{"formula": "Ir3InB2", "sg": "Pmma", "xc": "DFT (r2SCAN)", "interband contribution to ε_2 at 0.5 eV": 43, "interband contribution to ε_2 at 0.75 eV": 36, "interband contribution to ε_2 at 1 eV": 27, "interband contribution to ε_2 at 1.25 eV": 18, "interband contribution to ε_2 at 1.5 eV": 16, "interband contribution to ε_2 at 2 eV": 12}
{"formula": "Sc6Ge2BiTe3", "sg": "C2/m", "xc": "DFT (r2SCAN)", "interband contribution to ε_2 at 3 eV": 12, "interband contribution to ε_2 at 5 eV": 8.1}
{"formula": "Ni2GaGe2", "sg": "Pmmn", "xc": "DFT (r2SCAN)", "interband contribution to ε_2 at 0.5 eV": 46, "interband contribution to ε_2 at 0.75 eV": 37, "interband contribution to ε_2 at 1 eV": 37, "interband contribution to ε_2 at 1.25 eV": 36, "interband contribution to ε_2 at 1.5 eV": 33, "interband contribution to ε_2 at 2 eV": 24}
{"formula": "Pt-Cu-Au compound Pt3CuAu2", "sg": "P-3m1", "xc": "DFT (r2SCAN)", "interband contribution to ε_2 at 3 eV": 10, "interband contribution to ε_2 at 5 eV": 5.2}